Q: What does PBEsol+U+V (U and V by linear response) give for Sr₂AlGeRu₂O₁₀ (space group P2/c) (element: Ru)?
A: The energy gap at the PBEsol+U+V level is 1.63 eV.

Q: What does PBEsol+U+V (U and V by linear response) give for VFeLa₂O₆ (space group P2₁/c) (element: V)?
A: The energy gap at the PBEsol+U+V level is 2.38 eV.

Task: estimate the PBEsol+U+V (U and V by linear response) result for Rh₂FeCuO₅ (space group P-6m2) (element: Fe).
Answer: energy gap at the PBEsol+U+V level 1.17 eV